{"compound": "zinc blende magnesium selenide", "method": "r2SCAN", "volume [A^3/atom]": 26}
{"compound": "cubic Mn-Ru-Ni-Al compound MnRuNiAl", "space_group": "F-43m", "method": "PET-OMat-S (machine-learned potential)", "aggregate compressional wave velocity VP [km s⁻¹]": 6.253, "transverse acoustic velocity vT in polycrystalline form [km s⁻¹]": 3.304, "Debye characteristic temperature from elastic data [K]": 469.1}
{"compound": "rhombohedral Bi3GaSe6 (bismuth gallium selenide)", "space_group": "R3m", "system": "at the lattice parameters of Bi3InSe6", "method": "PET-OMAD-S+D3(BJ) (machine-learned potential)", "frequency of the lowest Γ-point optical mode (negative values denote imaginary frequencies) [cm-1]": 22.90}
{"compound": "NbFe2", "space_group": "I4/mmm", "method": "PBEsol", "frequency of the lowest Γ-point optical mode (negative values denote imaginary frequencies) [cm-1]": 196.7}